crystal & symmetry & system & functional & remark & result \\
\hline
LuNaO2 & #141 & (001) biaxial strain, ε = +1.5% & DFT (PBE) & - & static permittivity 24.3 \\
InN3ScY & #12 & under an applied pressure of 12 GPa & DFT (PBEsol) & - & mean electron mass 0.39 electron masses \\
AlBSb2 & #160 & under an applied pressure of 3 GPa & DFT (r2SCAN) & - & lattice constant a 3.970 Å; lattice constant c 20.10 Å; density 5.106 g/cm³; mean distance to the nearest neighbour 2.370 Å; mean distance from the Al site to its 4 nearest neighbours 2.565 Å \\
γ-O8P2Zn3 & #14 & uniaxial strain ε = +2% along [010] & HSE06@PBE & - & computed smallest direct gap 5.793 eV \\
SrMg2N2 & P4mm & - & DFT (PBEsol) & doubtful & hole mass (harmonic mean over directions) 1.152 m_e \\
Ca2TiRuO6 & Fm-3m & - & SevenNet-0 (machine-learned potential) & - & longitudinal speed of sound in a polycrystal 7.596 km/s; transverse speed of sound in a polycrystal 3.869 km/s; elastic Debye temperature 564.7 K \\
SrLuAl4Ge4 & P2/m & +2.4% biaxial strain in the (001) plane, other dimensions held & DFT (PBE) & doubtful & energy relative to the unstrained cell 10.90 meV/atom \\
CsSrI3 & Pm-3m & - & DFT (PBE) & - & volume 54.4 Å³ per atom \\
TiSi2O6 & C2 & -0.8% biaxial strain in the (001) plane & DFT (PBEsol) & - & lattice constant a 9.328 Å; lattice constant b 4.926 Å; lattice constant c 5.690 Å; density 2.542 g/cm³; mean distance to the nearest neighbour 1.646 Å; shortest distance from Si to its first shell of neighbours 1.625 Å \\
CdMg2O4Zn & #123 & - & DFT (r2SCAN) & - & elastic Debye temperature 586.6 K \\
α-cadmium sulfate & - & uniaxial strain ε = -3% along [001] & DFT (PBE) & - & computed band gap 3.06 eV \\
tetragonal perovskite O3SnTi & - & - & HSEsol & - & computed smallest direct gap 3.208 eV \\